1. rutile O2Sn, substitutional Y impurity at the Sn site, charge +1, spin 1, about C2v symmetry, nucleus: Y with 6 O at 2.12 to 2.40 Å, part of the defect, 2.4 Å from the atom with the most spin: PBEsol on HSE06 geometries (remark: not a gapped ground state in this method; the isotropic part lacks core polarization) isotropic part of the ⁸⁹Y hyperfine tensor 2.92 MHz, anisotropic ⁸⁹Y hyperfine parameter b (A∥ = a + 2b) -0.01 MHz
2. cubic O3Y2, O interstitial paired with an O interstitial, charge -1, spin 1/2, about C1 symmetry, nucleus: Y with 7 O at 2.23 to 2.37 Å, 2.26 Å from the atom with the most spin: PBEsol on HSE06 geometries (remark: this charge is never the stable one; the isotropic part lacks core polarization) isotropic part of the ⁸⁹Y hyperfine tensor 5.17 MHz, anisotropic ⁸⁹Y hyperfine parameter b (A∥ = a + 2b) -0.58 MHz
3. ordered Hf0.5Zr0.5O2 (Pc), substitutional Ta impurity at the Hf site paired with a substitutional Y impurity at the Zr site, polar orthorhombic phase, Hf and Zr in alternate (001) planes, charge +1, spin 1/2, about C1 symmetry, nucleus: Y with 8 O at 2.19 to 3.02 Å, part of the defect, 2.38 Å from the atom with the most spin: HSE06 hybrid DFT (remark: a lower, rearranged state exists; the isotropic part lacks core polarization) isotropic part of the ⁸⁹Y hyperfine tensor 1.42 MHz, anisotropic ⁸⁹Y hyperfine parameter b (A∥ = a + 2b) -0.54 MHz
4. ferroelectric orthorhombic HfO2, substitutional F impurity at the O site paired with a substitutional Y impurity at the Hf site, charge -1, spin 1/2, on the O site with 3 Hf at a mean 2.10 Å, about C1 symmetry, nucleus: Y with 7 O at 2.14 to 2.91 Å and 1 F at 2.36 Å, part of the defect, 3.88 Å from the atom with the most spin: DD-PBE0 on HSE06 geometries (remark: hardly checked against measurements for such a metal; this charge is never the stable one; the electron may be partly the host's own; the isotropic part lacks core polarization) isotropic part of the ⁸⁹Y hyperfine tensor -0.28 MHz, anisotropic ⁸⁹Y hyperfine parameter b (A∥ = a + 2b) -0.10 MHz
5. alpha-Al2O3, substitutional Y impurity at the Al site paired with an O interstitial, charge -1, spin 1/2, about C1 symmetry, nucleus: Y with 7 O at 2.09 to 2.30 Å, part of the defect, 3.87 Å from the atom with the most spin: HSE06 hybrid DFT (remark: this charge is never the stable one; the isotropic part lacks core polarization) isotropic part of the ⁸⁹Y hyperfine tensor -9.46 MHz, anisotropic ⁸⁹Y hyperfine parameter b (A∥ = a + 2b) -2.24 MHz
6. wurtzite AlN (P63mc), substitutional Ti impurity at the Al site paired with a substitutional Y impurity at the Al site, charge 0, spin 1/2, about Cs symmetry, nucleus: Y with 5 N at 2.16 to 2.90 Å, part of the defect, 3.14 Å from the atom with the most spin: PBEsol on HSE06 geometries (remark: hardly checked against measurements for such a metal; the isotropic part lacks core polarization) isotropic part of the ⁸⁹Y hyperfine tensor 0.87 MHz, anisotropic ⁸⁹Y hyperfine parameter b (A∥ = a + 2b) -1.19 MHz
7. hexagonal GeO2, substitutional Al impurity at the Ge site paired with a substitutional Y impurity at the Ge site, charge -1, spin 1/2, about C1 symmetry, nucleus: Y with 4 O at 2.07 to 2.22 Å, part of the defect, 2.22 Å from the atom with the most spin: PBEsol on HSE06 geometries (remark: the isotropic part lacks core polarization) isotropic part of the ⁸⁹Y hyperfine tensor 7.16 MHz, anisotropic ⁸⁹Y hyperfine parameter b (A∥ = a + 2b) -2.27 MHz
8. monoclinic O2Zr, substitutional Ta impurity at the Zr site paired with a substitutional Y impurity at the Zr site, charge -1, spin 1/2, about C1 symmetry, nucleus: Y with 7 O at 2.18 to 2.37 Å, part of the defect, 3.34 Å from the atom with the most spin: DD-PBE0 on HSE06 geometries (remark: hardly checked against measurements for such a metal; the isotropic part lacks core polarization) isotropic part of the ⁸⁹Y hyperfine tensor -1.10 MHz, anisotropic ⁸⁹Y hyperfine parameter b (A∥ = a + 2b) -0.16 MHz